Simulation summary

According to r²SCAN, tetragonal Cu3Cd4Ga (No. 140) has a total magnetic moment per atom of 0.00 μB/atom. According to r²SCAN, hexagonal Sc2WAlC2 (No. 194) has a total magnetic moment per atom of 0.00 μB/atom. According to r²SCAN, tetragonal DyMoO4 (No. 88) (remark: 4f moments left out; the magnetic order is undecided) has a total magnetic moment per atom of 0.17 μB/atom. At the r2SCAN+rVV10 level, monoclinic CsAuP (No. 12) shows a total magnetic moment per atom of 0.00 μB/atom. At the r2SCAN+rVV10 level, rhombohedral SrTiCl6 (No. 148) shows a total magnetic moment per atom of 0.00 μB/atom. At the r²SCAN level, hexagonal NaCu3Pb5 (No. 191) shows a total magnetic moment per atom of 0.00 μB/atom. At the r2SCAN+rVV10 level, BiAsTeSe2 (R3m) shows a total magnetic moment per atom of 0.00 μB/atom. According to r²SCAN, rhombohedral gallium oxyhydroxide (No. 160) has a total magnetic moment per atom of 0.00 μB/atom. At the r2SCAN+D4 level, tetragonal Ga2Se5 (No. 87) shows a total magnetic moment per atom of 0.00 μB/atom. According to HSE, rhombohedral Zn2GaSbO6 (No. 146) has a total magnetic moment per atom of 0.00 μB/atom. At the r2SCAN+rVV10 level, ZrSnO4 (P2/c) shows a total magnetic moment per atom of 0.00 μB/atom. At the r²SCAN level, Y3Al7C7 (P-3) shows a total magnetic moment per atom of 0.00 μB/atom. According to r2SCAN+rVV10, rhombohedral CdSnS3 (No. 148) has a total magnetic moment per atom of 0.00 μB/atom. According to r²SCAN, hexagonal ThPtAl (No. 189) has a total magnetic moment per atom of 0.00 μB/atom. According to HSE, inverse spinel magnesium indium oxide (No. 74) has a total magnetic moment per atom of 0.00 μB/atom. At the r²SCAN level, orthorhombic AcPt (No. 62) shows a total magnetic moment per atom of 0.00 μB/atom. According to r²SCAN, trigonal Ca2TlIn3 (No. 156) has a total magnetic moment per atom of 0.00 μB/atom. According to r²SCAN, Tl2Pd5Te2Se4 (C2/m) has a total magnetic moment per atom of 0.00 μB/atom. At the r²SCAN level, Ba2Pd (Pa-3) shows a total magnetic moment per atom of 0.00 μB/atom. According to r²SCAN, orthorhombic PtHgCd (No. 47) has a total magnetic moment per atom of 0.00 μB/atom. At the HSE level, rhombohedral BiSbO3 (No. 160) shows a total magnetic moment per atom of 0.00 μB/atom. At the r²SCAN level, cubic Ti2FeOs (No. 225) shows a total magnetic moment per atom of 0.00 μB/atom. According to r²SCAN, Ba3Pd2Bi2S (P63/mmc) has a total magnetic moment per atom of 0.00 μB/atom. According to r²SCAN, cubic RhIr7 (No. 225) has a total magnetic moment per atom of 0.00 μB/atom.